Formula & System & Functional & Remark & Result \\
\hline
amorphous multicomponent oxide with In, Ga and Zn cations in a mole ratio of 1:4:1 & O atom (bonded to 2 In and 1 Ga at 1.86 to 2.15 Å), defect-free, melt-quenched sample 1 & r²SCAN & such values missed their lab check; a learned potential made the glass & ¹⁷O QCC (C_Q) 5.09 MHz; electric field gradient asymmetry parameter 0.12 \\
amorphous In-Ga-Zn oxide (In:Ga:Zn = 2:1:1) & O atom (bonded to 3 In and 1 Zn; 2.73 Å from the defect) at an O vacancy holding one H (charge +1; as H on metal; the missing O was bonded to 4 In; nearest metals In at 2.0 Å, In at 2.3 Å, In at 2.5 Å, In at 2.7 Å and In at 3.6 Å) & r²SCAN & such values missed their lab check; a learned potential made the glass & ¹⁷O QCC (C_Q) 2.86 MHz; electric field gradient asymmetry parameter 0.74 \\
amorphous InGaZnO4 of low density (5.24 g/cm³) & O atom (of a hydroxyl; neighbours In at 2.14 Å (which has 5 O), In at 2.16 Å (5 O), Zn at 2.26 Å (5 O); H at 0.984 Å; 0.98 Å from the defect) at interstitial H (charge +1; as a hydroxyl; nearest metals In at 2.6 Å, Zn at 2.6 Å, Ga at 2.7 Å, In at 2.8 Å and Zn at 2.8 Å) & LAK on r2SCAN geometries & such values missed their lab check; a learned potential made the glass & ¹⁷O QCC (C_Q) -5.25 MHz; electric field gradient asymmetry parameter 0.69 \\
amorphous multicomponent oxide with In, Ga and Zn cations in a mole ratio of 5:1:6 & O atom (bonded to 1 In and 3 Zn; 2.54 Å from the defect) at interstitial H (charge -1; as H on metal; nearest metals In at 1.9 Å, Zn at 1.9 Å, Zn at 2.4 Å, In at 2.5 Å and Ga at 3.2 Å) & LAK on r2SCAN geometries & such values missed their lab check; a learned potential made the glass; usually not the lowest form at this charge & ¹⁷O QCC (C_Q) 3.55 MHz \\
amorphous multicomponent oxide with In, Ga and Zn cations in a mole ratio of 3:1:2 & O atom (bonded to 1 In, 1 Ga and 1 Zn; 2.58 Å from the defect) at an O vacancy holding one H (charge +1; as H on metal; the missing O was bonded to 3 In and 1 Ga; nearest metals In at 2.0 Å, In at 2.2 Å, In at 2.3 Å, Ga at 2.8 Å and Zn at 3.2 Å) & HSE06 on r2SCAN geometries & such values missed their lab check; a learned potential made the glass & ¹⁷O QCC (C_Q) 4.75 MHz \\
a-In-Zn-O (cation ratio In:Zn = 1:3) & O atom (bonded to 2 In and 2 Zn; 3.42 Å from the defect) at an O vacancy (charge +2; the missing O was bonded to 2 In and 1 Zn; nearest metals In at 2.3 Å, Zn at 2.3 Å, In at 2.7 Å, Zn at 2.8 Å and Zn at 2.9 Å) & LAK on r2SCAN geometries & such values missed their lab check; a learned potential made the glass & ¹⁷O QCC (C_Q) 3.37 MHz \\
a-In-Ga-O (cation ratio In:Ga = 1:1) & O atom (bonded to 3 In at 2.04 to 2.10 Å), defect-free, melt-quenched sample 1 & LAK on r2SCAN geometries & such values missed their lab check; a learned potential made the glass & ¹⁷O QCC (C_Q) 4.71 MHz \\
amorphous multicomponent oxide with In, Ga and Zn cations in a mole ratio of 1:1:4 & O atom (bonded to 1 In and 4 Zn; to 4 Zn without the defect; 3.63 Å from the defect) at interstitial H (charge +1; as a hydroxyl; nearest metals In at 2.5 Å, Zn at 2.5 Å, Zn at 2.5 Å, Zn at 2.7 Å and In at 2.8 Å) & LAK on r2SCAN geometries & such values missed their lab check; a learned potential made the glass; includes a lasting rearrangement of the glass & ¹⁷O QCC (C_Q) 1.96 MHz \\
a-In-Ga-O (cation ratio In:Ga = 1:5) & O atom (bonded to 3 Ga; 3.00 Å from the defect) at interstitial H (charge -1; as a hydroxyl; nearest metals Ga at 2.6 Å, Ga at 2.6 Å, Ga at 2.7 Å, Ga at 2.8 Å and Ga at 2.8 Å) & HSE06 on r2SCAN geometries & such values missed their lab check; a learned potential made the glass; metals trap two of the electrons, and in HSE06 such forms are almost never as stable as charge +1; includes a lasting rearrangement of the glass & ¹⁷O QCC (C_Q) 5.80 MHz \\
amorphous In-Ga-Zn oxide (In:Ga:Zn = 4:1:1) & O atom (bonded to 1 In, 1 Ga and 1 Zn; 3.72 Å from the defect) at an O vacancy (charge +2; the missing O was bonded to 1 In, 1 Ga and 2 Zn; nearest metals In at 2.3 Å, Zn at 2.4 Å, Zn at 2.5 Å, Ga at 3.1 Å and Zn at 3.2 Å) & HSE06 on r2SCAN geometries & such values missed their lab check; a learned potential made the glass; includes a lasting rearrangement of the glass & ¹⁷O QCC (C_Q) 5.40 MHz \\
amorphous form of Ga2O3 & O atom (bonded to 3 Ga; 2.64 Å from the defect) at an O vacancy holding one H (charge -1; as H on metal; the missing O was bonded to 3 Ga; nearest metals Ga at 1.7 Å, Ga at 1.8 Å, Ga at 2.5 Å, Ga at 3.0 Å and Ga at 3.7 Å) & HSE06 on r2SCAN geometries & such values missed their lab check; a learned potential made the glass; metals trap two of the electrons, and in HSE06 such forms are almost never as stable as charge +1 & ¹⁷O QCC (C_Q) 7.00 MHz \\
amorphous multicomponent oxide with In, Ga and Zn cations in a mole ratio of 1:3:2 & O atom (bonded to 2 In and 2 Ga; 3.56 Å from the defect) at interstitial H (charge +1; as a hydroxyl; nearest metals Ga at 2.5 Å, Zn at 2.7 Å, In at 2.8 Å, Ga at 3.4 Å and Ga at 3.4 Å) & LAK on r2SCAN geometries & such values missed their lab check; a learned potential made the glass & ¹⁷O QCC (C_Q) -2.18 MHz \\